Computed values

Ruddlesden-Popper Sr$_2$ZrO$_4$ (space group I4/mmm), biaxial ε$_∥$ = -3%, (001) plane / DFT (LDA) / theoretical min. direct gap: 3.542 eV
La1 Ru4 Sb4 Y1 (space group C2/m), -0.75% strain applied along the [001] axis / DFT (PBE) / first-shell Ru bond distance (max.): 2.594 Å / ⟨ε$_⊥$⟩: 0.276 %
Ag2GaAlO4 (space group P-3m1) / DFT (PBE) / static dielectric constant: 11
Cr3Si-type Nb$_3$Sb, -3.6% biaxial (001) strain at constant perpendicular cell length / DFT (LDA) / nearest-neighbor distance averaged over all atoms: 2.598 Å / minimum distance from Nb to its nearest neighbors: 2.492 Å / first-shell Nb bond distance (max.): 3.155 Å
In2 N1 P1 (space group P3m1), sheared by +2.25% between the [11$\bar{2}$0] and [0001] axes / DFT (r2SCAN) / average DOS within approximately ±0.2 eV of the Fermi level: 0.099 states/eV per atom
Cd1 Co4 Fe2 Si1 (space group R$\bar{3}$m) / DFT (PBEsol) / largest atomic spin magnetic moment: 2.734 Bohr magnetons
proustite silver thioarsenite / DFT (LDA) / CBM effective mass: 0.45 m₀
Ti2VPt (space group Fm-3m) / DFT (r2SCAN) / average DOS within approximately ±0.2 eV of the Fermi level: 0.693 states/eV per atom / mean Fermi velocity ⟨v$_F$⟩: 2.819 10⁵ m/s / spin polarization near the Fermi level: -67.85 % / G$_{Hill}$: 71.43 GPa / Hill-averaged Young's modulus: 187.0 GPa / elastic constant C$_{11}$: 261.4 GPa
Co1 Ge1 Ni1 Si1 (space group Pmm2), biaxial ε$_∥$ = -2%, (100) plane / DFT (PBEsol) / mean Fermi velocity ⟨v$_F$⟩: 3.065 10⁵ m/s / strain energy: 5.369 meV/atom / ⟨σ$_∥$⟩ (tension positive): -3.397 GPa
ordered Hf$_{0.5}$Zr$_{0.5}$WMo (space group Imm2), +2.25% biaxial (001) strain at constant perpendicular cell length / DFT (PBEsol) / average DOS within approximately ±0.2 eV of the Fermi level: 0.502 states/eV per atom / strain energy: 25.47 meV/atom / ⟨σ$_∥$⟩ (tension positive): 9.855 GPa
alpha-lithium aluminate (space group R$\bar{3}$m), -1.5% strain applied along the [0001] axis / rigid-ion Morse (force field) / strain energy: 1.425 meV/atom / uniaxial stress (+ tensile, − compressive): -3.855 GPa
Bi1 F1 S2 Sr1, 2D sheet / DFT (PBEsol) / theoretical min. direct gap: 0.783 eV